First-principles data

DFT-r2SCAN gives the tetragonal BaGd₂PdO₅ (100) surface (P4/mbm) (top layer Gd, then 2 O) an occupied surface-state level above the bulk VBM of 0.16 eV and a direction-averaged surface stress (tensile positive) of 0.4 N/m. DFT-r2SCAN predicts that the alpha-CoC₄N₆ (110) surface (top layer N, then 2 C) has an occupied surface-state level above the bulk VBM of 0.47 eV and a direction-averaged surface stress (tensile positive) of 0.2 N/m. DFT-r2SCAN predicts that the tetragonal As₂O₅ (100) surface (top layer 2 O, then As) has an occupied surface-state level above the bulk VBM of 0.41 eV and a direction-averaged surface stress (tensile positive) of 0.3 N/m. DFT-r2SCAN gives the (010) surface of InSb(P2O7)2 (Pna21) (ending in O over O and PO) an occupied surface-state level above the bulk VBM of 1.46 eV, a depth of empty surface states below the conduction band minimum of 0.81 eV and a direction-averaged surface stress (tensile positive) of 1.2 N/m.